First-principles data

* Zr4Al3 (P6/mmm, #191), O_{i}-V_{Zr} associate, V_Zr on the 2e site: RPBE (remark: not checked against measurements; a lower pair with a displaced host atom isn't counted) formation energy relative to that of O's most stable site (extreme Zr-rich limit, where a native defect costs no energy) 2.07 eV, formation energy relative to that of O's most stable site (extreme Al-rich limit, where a native defect costs no energy) 0.88 eV, formation energy relative to that of O's most stable site (chemical potentials midway between their two extremes) 1.48 eV
* Cu2Al3 (P-3m1, #164), O_{i}-V_{Al} associate, vacant Al 1a site: DFT-PBEsol (remark: not checked against measurements; a lower pair with a displaced host atom isn't counted; only metastable, as the same atoms are lower as a pair) formation energy relative to that of O's most stable site (extreme Cu-rich limit, where a native defect costs no energy) 1.36 eV, formation energy relative to that of O's most stable site (extreme Al-rich limit, where a native defect costs no energy) 1.83 eV, formation energy relative to that of O's most stable site (chemical potentials midway between their two extremes) 1.49 eV